Calculated properties

regular Al–O bond near the Al₂SiO₅/GaN(0001) interface, 1.1 Å into the amorphous Al2SiO5 from interface 2, the N face, (000-1), of GaN against Al2SiO5, total charge 0, reaction: Al-O + H2 → Al-H + H-O
functional: r²SCAN
remark: one path at one site in one model; the bonds that change differ from those named; not checked against measurements
energy of the initial state with respect to the neutral site plus free H₂: 1.50 eV
apparent activation energy relative to the separated neutral site and gas-phase H₂: 2.80 eV

(2×1)-reconstructed Si(100) carrying one H on every dimer atom, etch step I(g) → I (on its neighbour Si), with the surface's Si-Si (the named bond) parted, and Si-H formed (the first reaction of I• near the Si-Si dimer bond of (*Si)2(*SiH)SiI), 1.18 nm² surface cell
functional: r2SCAN+rVV10
remark: not checked against measurements; without the halogen atom's spin-orbit coupling
E(product) − E(separated reactants): -0.90 eV

uncovered (111) face of rhodium, surface Rh atom (bonded to 9 Rh, and to I and Ti of the adsorbate; 0.1 Å above the adsorbate-free surface's top heavy atom; one of 3 alike) beside reacted TiI4 (split into I3Ti (on Rh) and I (on Rh)), surface coverage 1.01 nm⁻²
functional: r2SCAN ΔSCF on r2SCAN+rVV10 geometries
remark: its lab check passed, but had no case like this; other products may be lower
BE(Rh 3d5/2) relative to the Fermi edge with single-line experimental calibration: 306.95 eV
ΔEB(Rh 3d5/2) relative to the substrate line: -0.27 eV
Rh 3d5/2 initial-state shift vs. the substrate line: -0.39 eV
relaxation contribution to the Rh 3d5/2 chemical shift with respect to the substrate peak: 0.12 eV

In-Ga-O in the amorphous phase (In:Ga at. ratio 3:1), O atom (neighbours Ga at 1.92 Å (which has 6 O), In at 2.13 Å (6 O), In at 2.20 Å (6 O), In at 2.23 Å (5 O)), quenched, defect-free, sample ID 6, 1 eV broadening applied, energy calibrant: measured ZnO peak
functional: r2SCAN with half a core hole
remark: such values missed their lab check; a learned potential made the glass
E_onset (O K-edge, σ = 0.25 Mb): 531.75 eV
center of mass of the O K-edge XAS spectrum between 528 and 548 eV: 539.31 eV
O K-edge XAS peak position (1st of 4 peaks): 533.3 eV
hν at the 2nd of 4 O K-edge absorption maxima: 535.2 eV
photon energy at the 3rd of 4 O K-edge absorption maxima: 537.4 eV
X-ray absorption peak energy Ep (O K edge, 4th of 4 peaks): 540.9 eV

gaseous SbCl2(OtBu), name: (tert-butoxo)dichloroantimony
functional: CCSD(T)//ωB97X-D3(BJ)
remark: not checked against measurements; the ion is at best metastable
adiabatic IE: 9.54 eV

zircon-type HfSiO₄, lanthanum–yttrium complex (La_Hf–Y_Hf), charge 0, spin 1, about C1 symmetry, nucleus: Hf with 8 O at 2.03 to 2.29 Å, 2.09 Å from the atom with the most spin
functional: r2SCAN on HSE06 geometries
remark: the defect's images may have set the spin's place; the isotropic part lacks core polarization
¹⁷⁷Hf isotropic hyperfine parameter a_iso: -7.96 MHz
¹⁷⁷Hf anisotropic hyperfine parameter b (A∥ = a + 2b): -0.27 MHz

an extra Rh atom in amorphous SiBCN with 8% H, Fermi level at mid-gap
functional: r²SCAN
remark: not checked against measurements; the glass is a bond-switching model; no lower charge was tried; the guest binds to a flaw of the glass in some cells; charge or spin leaves the guest in some cells; an electronic state is unsure
energetically favored charge state: 1 e

B1 MgO, technetium-on-magnesium substitution (Tc_Mg), net magnetization 2 μB (q = +1), 1 μB (q = 0)
functional: HISS
remark: this method missed its lab check
ε(+/0) − Ev: 4.70 eV
Ec − ε(+/0): 3.11 eV

monoclinic indium gallium zinc oxide InGaZnO₄ (P2/m), rhodium-on-gallium substitution (Rh_Ga), Ga and Zn ordered in rows, charge 0, spin 1, about Cs symmetry, nucleus: Zn with 4 O at 1.97 to 1.99 Å, 3.36 Å from the atom with the most spin, mean of 2 alike
functional: HSE
⁶⁷Zn electric quadrupole coupling e²qQ/h: 5.30 MHz
ηQ: 0.79
Voronoi spin population of the atom: 0.008 electrons
net s-electron spin within the atom's projector augmented-wave sphere: 0.001 electrons
local p-channel spin population (PAW-sphere projection): 0.002 electrons
d-projected spin magnetization within the atom's PAW sphere: 0.005 electrons

decomposition of Al(CH₃)₂* to Al(CH₃)* + CH₃* on the (110) face of RhAl terminated by both aluminum and rhodium and carrying 9.9 Al adatoms per square nanometer, surface cell area 1.01 nm²
functional: optB88-vdW//rev-vdW-DF2
remark: the same calculation in rev-vdW-DF2 missed its lab check on clean surfaces' barriers; the saddle is mainly another motion than the bond's breaking
activation barrier relative to the adsorbed reactant: 0.02 eV
reverse Ea relative to isolated adsorbed products: 1.03 eV
change in transition-state energy from the clean surface, with both energies relative to the gas: 0.21 eV

monoclinic ZrO₂ (P2₁/c), zirconium self-interstitial (Zrᵢ), net magnetization 0 μB (q = +2), 1 μB (q = +1)
functional: DD-r2SCAN
remark: a lower electronic state was found; the host also self-traps holes; such values missed their lab check
vertical emission energy for recombination of a valence band hole with the defect in charge state +1: 3.62 eV
vertical absorption energy for exciting a valence band electron to the defect at charge +2: 5.14 eV

gallium vacancy near the interface of an Al₂O₃ layer on the Ga-terminated GaAs(001) surface, site 0.8 Å inside GaAs from interface 1, where the upper (001) face of GaAs, terminated by cations, meets Al₂O₃, with 2 As and 2 O nearest neighbours
functional: HSE
remark: one site in one model; this method missed its lab check
effective correlation energy U (negative for negative-U behavior), charge state -1: 1.31 eV
effective correlation energy U (negative for negative-U behavior), charge state -2: 0.05 eV

SiI₃CH₂CHCH₂ on Co/Si-terminated CoSi₂(110)
functional: r2SCAN+rVV10//rev-vdW-DF2
remark: the same calculation in rev-vdW-DF2 missed its lab check on binding energies
free energy of adsorption with harmonic vibrational contributions at 200 °C and 10 Pa: -0.37 eV
free energy of adsorption with harmonic vibrational contributions at 300 °C and 10 Pa: -0.03 eV
free energy of adsorption with harmonic vibrational contributions at 400 °C and 10 Pa: 0.30 eV

amorphous multicomponent oxide with In, Ga and Zn cations in a mole ratio of 4:1:1, O atom (neighbours In at 2.09 Å (which has 6 O), In at 2.10 Å (5 O), In at 2.11 Å (6 O)), pristine, quenched model 5
functional: LAK ΔSCF on r2SCAN geometries
remark: not checked against measurements; a learned potential made the glass
oxygen 1s core-level binding energy minus its mean value in the film without defects: -0.39 eV

wurtzite ZnO with Cd on 8.33% of the cation sites, (0001) film at 0% biaxial strain, one quasi-random Zn44Cd4O48 cell, lowest unconstrained path found for polarization reversal in 48 formula units
functional: r2SCAN+rVV10
remark: not checked against measurements
polarization switching barrier: 64.9 meV per formula unit

H-Ge(111) surface with each top Ge atom singly terminated, etch step (*Ge)GeBr3 + H2O(g) → *GeH + GeBr3(OH)(g) (H2O breaking the last Ge-Ge back bond), 1.25 nm² surface cell
functional: RPBE//r2SCAN+rVV10
remark: r2SCAN+rVV10 missed its lab check on barriers; a barrierless path may exist; a lower path may exist
energy barrier from the adsorbed reactants to the transition state: 1.85 eV
relative TS energy (separated reactants = 0): 1.89 eV
transition-state energy relative to the adsorbed products: 1.52 eV
largest forward energy span between any two states of the reaction profile, including desorption: 1.89 eV

gas-phase dissociative ionization e⁻ + ZrH(vinyl)3 → Zr(vinyl)3 + H⁺ + 2 e⁻
functional: B2GP-PLYP-D3(BJ)//ωB97X-D3(BJ)
remark: not checked against measurements
thermochemical reaction threshold ΔE(0 K): 16.55 eV

amorphous multicomponent oxide with In, Ga and Zn cations in a mole ratio of 1:4:1, O atom (bonded to 1 In and 2 Ga; 3.75 Å from the defect) at interstitial H (charge -1; as a hydroxyl; nearest metals Ga at 2.3 Å, Ga at 2.5 Å, Ga at 2.5 Å, Ga at 2.9 Å and In at 3.3 Å)
functional: r²SCAN
remark: such values missed their lab check; a learned potential made the glass; metals trap two of the electrons, and in HSE06 such forms are almost never as stable as charge +1; includes a lasting rearrangement of the glass
electric quadrupole coupling constant C_Q of the O-17 nucleus: 5.51 MHz
asymmetry parameter η of the electric field gradient tensor: 0.46

zinc-blende GaP (F-43m), interstitial C, in the lowest form on its migration path
functional: r²SCAN
remark: not checked against measurements
lowest principal value of the elastic dipole tensor for q = +2, EF = E_VBM (positive = expansive): -0.7 eV
intermediate principal value of the elastic dipole tensor (positive = expansive) for charge state +2, Fermi level at the VBM: 7.5 eV
maximum eigenvalue of the elastic dipole tensor Pij for q = +2 and EF = E_VBM (positive = expansive): 18.4 eV

gaseous Co2(CO)8, name: dicobalt octacarbonyl
functional: PBE0-D3(BJ)//ωB97X-D3(BJ)
remark: not checked against measurements; the double hybrid and the other functionals disagree
EA_adiab: 2.19 eV

SiO2 on the polar faces of Al0.25Ga0.75N, N dangling bond (backed by two Ga and one Al) (charge 0; spin moment 1 μB; 1.1 Å into the Al0.25Ga0.75N from the interface at the N face (000-1) of Al0.25Ga0.75N; nearest its centre are N at 0.0 Å, Al at 1.9 Å and Ga at 1.9 Å) in a stack
functional: PBEsol on HSE06 geometries
remark: atoms' shifts narrowly missed their lab check; one small model of the interface
defect-induced initial-state N 1s core-level shift for one atom 0.0 Å from the defect center: 0.37 eV
defect-induced initial-state Al 2p core-level shift for one atom 1.9 Å from the defect center: -0.12 eV
defect-induced Ga 2p XPS binding energy shift in the initial-state approximation, averaged over 2 atoms located 1.9 Å from the center of the defect: -0.06 eV
defect-induced initial-state Ga 2p core-level shift for one atom 2.9 Å from the defect center: -0.01 eV
defect-induced N 1s XPS binding energy shift in the initial-state approximation, averaged over 2 atoms located 2.9 Å from the center of the defect: 0.04 eV
defect-induced initial-state N 1s core-level shift for one atom 3.0 Å from the defect center: 0.02 eV

hydroxylated monoclinic HfO2(-111), with 2.3 terminal OH, 2.3 bridging OH and 2.3 H2O per nm², surface Hf atom (bonded to 7 O; 2.0 Å below the adsorbate-free surface's top heavy atom) beside reacted HCl (split into Cl (on Hf) and H (on O)), coverage 0.76 per nm²
functional: HSE06 ΔSCF on r2SCAN+rVV10 geometries
remark: its lab check passed, but had no case like this; its calibration, in a metal, may not carry over; other products may be lower; less sure for a transition metal in a compound
Hf 4f7/2 BE (vs. E_vac of the adsorbate-free surface, one-point calibration to experiment): 21.11 eV

β-Si₃N₄, boron–carbon complex (B_Si–C_N), 3-fold Si-coordinated N site, mean distance 1.73 Å, total magnetic moment 0 μB for q = +2 and 1 μB for q = +1
functional: r²SCAN
remark: one charge would lose its carrier to a band
total mass-weighted distortion ΔQ (+2/+1): 3.55 amu^½ Å
peak atomic displacement for the +2/+1 charge-state pair: 0.52 Å

amorphous multicomponent oxide with In, Ga and Zn cations in a mole ratio of 1:1:2, Ga atom (bonded to 4 O at 1.80 to 1.89 Å) (the 2nd highest in coupling of 3 such), pristine, quenched model 8
functional: HSE06 on r2SCAN geometries
remark: such values missed their lab check; a learned potential made the glass
C_Q (e²qQ/h) of ⁷¹Ga: -9.4 MHz